First-principles data

| Formula | Space group | System | Method | Remark | Result | lab value |
|---|---|---|---|---|---|---|
| Zr2InN MAX phase | - | +0.75% biaxial strain in the (0001) plane | PET-OMat-S (machine-learned potential) | without LO-TO splitting | top zone-centre optical mode 485 cm-1 | - |
| HfMoS3Te | P3m1 | - | r²SCAN+rVV10 | - | lowest zone-center optical phonon frequency (negative if imaginary) 22.47 cm-1 | - |
| ZrPtGe | F-43m | -4.5% biaxial strain in the (001) plane | hybrid DFT (HSE06) | - | calculated direct band gap 2.244 eV | - |
| ordered TaGe0.5Si1.5 | Cm | on the lattice of W2GeSi3 | hybrid DFT (HSE06) | - | calculated band gap 0.00 eV | unstrained TaGe0.5Si1.5 (alloy): band gap 0 eV (metallic, no gap) |
| BaSr2In3Sn3H3 | R3 | - | DFT-PBEsol | - | isotropic aggregate VP 3.606 km s⁻¹; vt (polycrystal) 2.172 km s⁻¹; θD from elastic constants 246.8 K | - |
| PbMg3Se2Te2 | Amm2 | - | BLYP | doubtful: it includes the strain energy of another functional's geometry | formation energy per atom -1.00 eV/atom | - |
| TiVCr4 | F-43m | - | DFT (r2SCAN) | - | lowest zone-center optical phonon frequency (negative if imaginary) 230.0 cm-1 | - |
| PtNiGeSi | Pmc21 | - | AM05 | - | formation energy per atom -0.53 eV/atom | - |
| BaCaAuSb | F-43m | - | PET-OMAD-S (machine-learned potential) | - | isotropic aggregate VP 2.857 km s⁻¹; vt (polycrystal) 1.299 km s⁻¹; θD from elastic constants 141.1 K | - |
| Co3IrSb4TeSe3 | R3 | - | hybrid DFT (HSE06) | - | calculated band gap 1.12 eV | - |
| Ga3Al2PAs4 | R3m | - | hybrid DFT (HSE06) | - | volume per atom 22.4 Å3/atom | - |
| Nb3WS8 | C2/m | - | HISS | - | density of electronic states g(E) within roughly 0.4 eV on either side of the Fermi level 0.427 states/eV per atom | - |